Simulation summary

Within r2SCAN, a suspended (100)-oriented film, 1.16 nm in thickness, of cubic iridium (Ir) (Fm-3m) (6 monolayers) is found to have a relaxed interlayer spacing (layers 1 and 2 from the top) of 1.818 Å, a relaxed interlayer spacing (layers 2 and 3 from the top) of 1.942 Å and a relaxed interlayer spacing (layers 3 and 4 from the top) of 1.930 Å. gaseous SbCl3(NHMe2) was studied in PBE0-D3(BJ), where its shortest Sb-Cl distance (centre to ligand) equals 2.359 Å, its longest Sb-Cl distance (centre to ligand) equals 2.395 Å, its Sb-N distance (centre to ligand) equals 2.598 Å, its intrinsic atomic orbital charge on the central Sb equals 1.06 e and its Bader charge on the central Sb equals 1.63 e. Within PBEsol, wurtzite AlN doped with 8.33% Sc on the cation sites ((0001) film, +3% biaxial strain, Al44Sc4N48 SQS cell, homogeneous polarization switching via the h-BN-like structure) is found to have a spontaneous polarization (half the charge switched along c) of 111.6 μC/cm². SnO2:Sb (P42/mnm, 6.25% of the Sn sublattice, [Sb] = 1.7×10²¹ cm⁻³) (periodic charge-neutral doping, pristine r2SCAN lattice constants, SOC not included) was studied in HSE06 on r2SCAN geometries (remark: not checked against measurements), where its Fermi level above the conduction band edge equals 1.637 eV. Within r2SCAN, cadmium incorporated on the aluminum sublattice in α-alumina (R-3c) (most stable configuration of each charge state) (remark: not checked against measurements) is found to have a relaxation volume (charge +1, Fermi level at the valence band top) of 10.9 Å³ and a relaxation volume (charge +1, Fermi level at the conduction band bottom) of 18.8 Å³. solid cobalt acetylacetonate (Co(acac)3) (crystal of discrete molecules packed in P21/c, 4 f.u. in the primitive cell) was studied in rev-vdW-DF2, where its mean Co-O bond length equals 1.889 Å, its shortest intermolecular O-H contact equals 2.32 Å, its shortest intermolecular H-H contact equals 2.17 Å, its shortest intermolecular C-H contact equals 2.75 Å and its shortest intermolecular Co-C contact equals 4.32 Å. Within r2SCAN, an oxygen self-interstitial in monoclinic IGZO (InGaZnO4) (P2/m) (Ga and Zn ordered in rows, charge +1, C1 but nearly Cs symmetry, local vibrational mode: the only one, mainly a stretch of O-O) is found to have a share of the mode's kinetic energy (on the defect's O) of 0.49 and a share of the mode's kinetic energy (on an O 1.34 Å from the defect's O) of 0.49. Within transition-state theory on r2SCAN+rVV10 with RPBE's prefactor, a single Mo adatom on the Co(0001) surface whose outermost layer is one-quarter Pb (remark: not checked against measurements; the adatom is metastable, as it's lower once it enters or rearranges the surface; the added element's arrangement is assumed; the prefactor is assumed, and may be tenfold off) is found to have a rate per path of exchange with a surface atom (25 °C) of 2.7e-08 s⁻¹, a rate per path of exchange with a surface atom (100 °C) of 0.00028 s⁻¹, a rate per path of exchange with a surface atom (250 °C) of 11 s⁻¹ and a rate per path of exchange with a surface atom (400 °C) of 3700 s⁻¹. Within ωB97X-D3(BJ), gaseous Ti(tBu)Cl3⁻ (doublet, anion of: (tert-butyl)trichlorotitanium) is found to have a lowest Hirshfeld spin population on one Cl atom of 0.02 and a highest Hirshfeld spin population on one Cl atom of 0.03. rhenium-doped 2H-WSe2 (P63/mmc) at a doping level of 6.7×10²⁰ atoms/cm³ (4.17% W-site substitution) (bulk layered crystal, periodic array of neutral dopants, at the undoped r2SCAN+rVV10 lattice, site symmetry mm2, no spin-orbit coupling) was studied in LAK on r2SCAN+rVV10 geometries (remark: not checked against measurements; another form is close in energy, and other methods may prefer it; one dopant per cell can't show mixed charge states), where its number of free carriers per dopant in the host's bands equals 0.00. Be and Si co-doped wurtzite AlN (25% and 25% of cation sites, respectively) (zero stress, single Al24Be12Si12N48 SQS, monodomain state) was studied in r2SCAN+rVV10 (remark: not checked against measurements), where its piezoelectric constant e33 equals 1.09 C/m², its piezoelectric constant e31 equals -0.33 C/m², its piezoelectric constant e15 equals -0.15 C/m² and its piezoelectric constant e31,f of a clamped film equals -0.60 C/m². a free-standing (111) film of 6 cation layers cut from polar orthorhombic (Pca21) Hf0.5Zr0.5O2 (polar axis c, Hf and Zr in alternate planes, bare) was studied in one-shot HSE06 on r2SCAN+rVV10 orbitals and geometries (remark: not checked against measurements; the k-mesh can miss a band edge), where its electron affinity (from the bulk band edge, polarization's positive face) equals 1.12 eV and its electron affinity (from the bulk band edge, polarization's negative face) equals 3.43 eV. A Ga atom (bonded to 4 O at 1.81 to 1.86 Å) in non-crystalline In-Ga oxide of metal composition In:Ga = 2:1 (quenched structure 2, no defects) was studied in r2SCAN with semicore states (remark: such values missed their lab check; a learned potential made the glass), where its quadrupole coupling C_Q of ⁷¹Ga equals 13.6 MHz. rutile TiO2 with 1 In for Ti and 1 Sb for Ti in 8 formula units (lowest arrangement found, stress-free, space group Cm, the ideal rutile cell's axes a ≤ b, single domain at 0 K and fixed strain) was studied in r2SCAN+rVV10 with PBEsol's Born charges and ε∞ (remark: this method missed its lab check; the cell is polar, so this may be a frozen ferroelectric's response; undoped rutile TiO2 comes out much too soft), where its lowest principal static permittivity equals 55.1, its middle principal static permittivity equals 108 and its highest principal static permittivity equals 156. Within DD-PBE0 on HSE06 geometries, copper incorporated on the zirconium sublattice in m-zirconia (charge +1, spin 1, about C1 symmetry, nucleus: Zr with 7 O at 2.04 to 2.36 Å, 2.36 Å from the atom with the most spin) (remark: not checked against measurements; a lower, rearranged state exists) is found to have a quadrupole coupling eQVzz/h of ⁹¹Zr of -35.9 MHz. CoCp(CO)2 adsorbed on α-quartz SiO2(0001) with 9.7 geminal silanols per nm² (intact molecule, surface coverage 0.70 nm^-2) was studied in r2SCAN+rVV10 (remark: this method missed its lab check), where its adsorption energy (negative if bound) equals -0.54 eV.